* intermediate formed when H2 oxidatively adds to Ru(CH2CHCHCH2)(CO)2 in the gas phase to afford RuH2(CH2CHCHCH2)(CO)2, singlet, with both the old and the new bonds: r2SCAN-D4//ωB97X-D3(BJ) (remark: not checked against measurements) enthalpy relative to the separated reactants at 298 K -69.2 kJ/mol